With r2SCAN, we obtain for a chlorine substitutional (Cl$_{\mathrm{Si}}$) in diamond cubic silicon (space group Fd-3m, No. 227) (total magnetization (μB): 1 for q = +2, 0 for q = +1) (remark: the spin is unsure; may be a broken-symmetry spin state; one charge would lose its carrier to a band; such values missed their lab check) a relaxation energy (charge +2, from the geometry of charge +1) of 0.06 eV, a Huang Rhys factor (charge +2, from the geometry of charge +1) of 3.0, an effective phonon energy (charge +2, along the +2/+1 configuration coordinate) of 18 meV, a relaxation energy (charge +1, from the geometry of charge +2) of 0.04 eV, a Huang Rhys factor (charge +1, from the geometry of charge +2) of 2.6 and an effective phonon energy (charge +1, along the +2/+1 configuration coordinate) of 17 meV.

With DD-r2SCAN, we obtain for osmium incorporated on the hafnium sublattice (Os$_{\mathrm{Hf}}$) in monoclinic hafnium oxide (total magnetization (μB): 2 for q = +2, 3 for q = +1) (remark: a lower electronic state was found; such values missed their lab check) a relaxation energy (charge +2, from the geometry of charge +1) of 1.38 eV, a Huang Rhys factor (charge +2, from the geometry of charge +1) of 37, an effective phonon energy (charge +2, along the +2/+1 configuration coordinate) of 32 meV, a relaxation energy (charge +1, from the geometry of charge +2) of 1.78 eV, a Huang Rhys factor (charge +1, from the geometry of charge +2) of 70 and an effective phonon energy (charge +1, along the +2/+1 configuration coordinate) of 22 meV.

With r2SCAN, we obtain for the beryllium-vacancy pair (Be$_{\mathrm{Al}}$–V$_{\mathrm{Al}}$) in 2H-aluminum nitride (total magnetization (μB): 0 for q = -2, 1 for q = -3) (remark: the spin is unsure; may be a broken-symmetry spin state; the pair isn't bound at some charges; such values missed their lab check) a relaxation energy (charge -2, from the geometry of charge -3) of 0.52 eV, a Huang Rhys factor (charge -2, from the geometry of charge -3) of 8.3, an effective phonon energy (charge -2, along the -2/-3 configuration coordinate) of 49 meV, a relaxation energy (charge -3, from the geometry of charge -2) of 0.64 eV, a Huang Rhys factor (charge -3, from the geometry of charge -2) of 9.9 and an effective phonon energy (charge -3, along the -2/-3 configuration coordinate) of 55 meV.

With HSE06, we obtain for a vacancy on the hafnium sublattice (V$_{\mathrm{Hf}}$) in zircon-type hafnium silicate (total magnetization (μB): 0 for q = -2, 1 for q = -3) (remark: a lower electronic state was found; one charge is never the lowest (negative U); such values missed their lab check) a relaxation energy (charge -2, from the geometry of charge -3) of 2.55 eV and a relaxation energy (charge -3, from the geometry of charge -2) of 4.74 eV.

With r2SCAN, we obtain for interstitial Ir in α-Al2O3 (space group R-3c) (net spin 0 μB at charge +3 and 1 μB at charge +2, in a metastable form at charge +2) (remark: the same atoms are lower as another defect; such values missed their lab check) a relaxation energy (charge +3, from the geometry of charge +2) of 1.84 eV, a Huang Rhys factor (charge +3, from the geometry of charge +2) of 28, an effective phonon energy (charge +3, along the +3/+2 configuration coordinate) of 59 meV, a relaxation energy (charge +2, from the geometry of charge +3) of 1.80 eV, a Huang Rhys factor (charge +2, from the geometry of charge +3) of 31 and an effective phonon energy (charge +2, along the +3/+2 configuration coordinate) of 52 meV.

Calculations on the titanium-vacancy pair (Ti$_{\mathrm{Si}}$–V$_{\mathrm{C}}$) in 4H-silicon carbide (space group P6$_{3}$mc, No. 186) (hk pair with h on the C sublattice and k on the Si sublattice, net magnetic moment 1 μB when the charge is +1 and 0 μB when it is 0) with HSE06 (remark: the spin is unsure; such values missed their lab check) yield a relaxation energy (charge +1, from the geometry of charge 0) of 0.46 eV, a Huang Rhys factor (charge +1, from the geometry of charge 0) of 9.6, an effective phonon energy (charge +1, along the +1/0 configuration coordinate) of 42 meV, a relaxation energy (charge 0, from the geometry of charge +1) of 0.46 eV, a Huang Rhys factor (charge 0, from the geometry of charge +1) of 9.0 and an effective phonon energy (charge 0, along the +1/0 configuration coordinate) of 44 meV.

Calculations on the hydrogen-oxygen pair (H$_{\mathrm{i}}$–O$_{\mathrm{i}}$) in IGZO (space group P2/m, No. 10) (no cation disorder, net spin moment 0 μB in charge state +1 and 1 μB in charge state 0, charge state +1 being a metastable configuration) with HSE06 (remark: a lower electronic state was found; one charge is never the lowest (negative U); such values missed their lab check) yield a relaxation energy (charge +1, from the geometry of charge 0) of 3.08 eV.

With HSE06, we obtain for Co on Zr's site in monoclinic ZrO2 (space group P21/c) (net spin 4 μB at charge +1 and 5 μB at charge 0) (remark: the same atoms are lower as another defect; the spin is unsure; from an extrapolated curve; such values missed their lab check) a relaxation energy (charge +1, from the geometry of charge 0) of 0.89 eV and a Huang Rhys factor (charge +1, from the geometry of charge 0) of 19.

With HSE06, we obtain for bromine incorporated on the oxygen sublattice (Br$_{\mathrm{O}}$) in low quartz (silica) (total magnetization (μB): 0 for q = +1, 1 for q = 0) (remark: such values missed their lab check) a relaxation energy (charge +1, from the geometry of charge 0) of 3.21 eV.

Calculations on P on Si's site in β-Si3N4 (space group P63/m) (net spin 0 μB at charge +1 and 1 μB at charge 0) with DD-r2SCAN (remark: one charge is never the lowest (negative U); such values missed their lab check) yield a relaxation energy (charge +1, from the geometry of charge 0) of 2.10 eV, a Huang Rhys factor (charge +1, from the geometry of charge 0) of 31, an effective phonon energy (charge +1, along the +1/0 configuration coordinate) of 64 meV, a relaxation energy (charge 0, from the geometry of charge +1) of 1.19 eV, a Huang Rhys factor (charge 0, from the geometry of charge +1) of 18 and an effective phonon energy (charge 0, along the +1/0 configuration coordinate) of 58 meV.

With r2SCAN, we obtain for a germanium interstitial (Ge$_{\mathrm{i}}$) in α-germanium (total magnetization (μB): 0 for q = +2, 1 for q = +1) (remark: one charge is never the lowest (negative U); one charge would lose its carrier to a band; from an extrapolated curve; such values missed their lab check) a relaxation energy (charge +1, from the geometry of charge +2) of 0.44 eV.

With r2SCAN, we obtain for interstitial Ge in zinc-blende SiGe (space group F-43m) (an ordered alloy, net spin 1 μB at charge +1 and 0 μB at charge 0, in a metastable form at charge +1) (remark: one charge is never the lowest (negative U); the same atoms are lower as another defect; one charge would lose its carrier to a band; from an extrapolated curve; such values missed their lab check) a relaxation energy (charge +1, from the geometry of charge 0) of 0.28 eV.